Simulation summary

When the (11-20) surface of Sr24CeHf5O36 (P-3) is calculated with DFT-r2SCAN, the ionization energy is 4.02 eV.